Calculated properties

Within DFT-HSE06, a tantalum atom occupying a hafnium lattice site in ordered Hf0.5Zr0.5O2 [Pc] (polar orthorhombic phase, Hf and Zr in alternate (001) planes, charge 0, spin 1/2, about C1 symmetry, nucleus: Zr with 7 O at 2.04 to 2.26 Å, 3.92 Å from the atom with the most spin) (remark: hardly checked against measurements for such a metal; the isotropic part lacks core polarization) is found to have a ⁹¹Zr dipolar hyperfine term T (A∥ = a_iso + 2T) of -0.74 MHz.
The hydrogen interstitial paired with a scandium atom occupying a zirconium lattice site in baddeleyite (zirconium dioxide) (charge +1, spin 1/2, about C1 symmetry, nucleus: Zr with 7 O at 2.02 to 2.29 Å, 2.18 Å from the atom with the most spin) was studied in DFT-HSE06 (remark: a lower, rearranged state exists; the isotropic part lacks core polarization), where its ⁹¹Zr dipolar hyperfine term T (A∥ = a_iso + 2T) equals 0.54 MHz.
The oxygen vacancy paired with a zirconium atom occupying a hafnium lattice site in monoclinic hafnia (charge -1, spin 1/2, on the O site with 4 Hf at a mean 2.20 Å, about C1 symmetry, nucleus: Zr with 6 O at 2.12 to 2.28 Å, part of the defect and with the most spin) was studied in DD-PBE0 on HSE06 geometries (remark: hardly checked against measurements for such a metal; the orbital term is left out, and may be large; the isotropic part lacks core polarization), where its ⁹¹Zr dipolar hyperfine term T (A∥ = a_iso + 2T) equals -11.3 MHz.
Within PBEsol on HSE06 geometries, a zirconium atom occupying an aluminum lattice site paired with a lanthanum atom occupying an aluminum lattice site in α-aluminum oxide [R-3c] (charge +2, spin 1/2, about C1 symmetry, nucleus: Zr with 6 O at 2.00 to 2.10 Å, part of the defect, 5.41 Å from the atom with the most spin) (remark: the isotropic part lacks core polarization) is found to have a ⁹¹Zr dipolar hyperfine term T (A∥ = a_iso + 2T) of -0.06 MHz.
Within PBEsol on HSE06 geometries, Ti on Al's site next to Zr on Al's site in wurtzite AlN [P63mc] (charge +1, spin 1/2, about Cs symmetry, nucleus: Zr with 5 N at 2.03 to 2.87 Å, part of the defect, 3.12 Å from the atom with the most spin) (remark: hardly checked against measurements for such a metal; the isotropic part lacks core polarization) is found to have a ⁹¹Zr dipolar hyperfine term T (A∥ = a_iso + 2T) of -3.53 MHz.
Within PBEsol on HSE06 geometries, the silicon vacancy in ZrSiO4 (zirconium orthosilicate) [I41/amd] (charge 0, spin 1, about C1 symmetry, nucleus: Zr with 8 O at 2.03 to 2.46 Å, 3.39 Å from the atom with the most spin) (remark: a lower, rearranged state exists; the state is in doubt; the isotropic part lacks core polarization) is found to have a ⁹¹Zr dipolar hyperfine term T (A∥ = a_iso + 2T) of -1.69 MHz.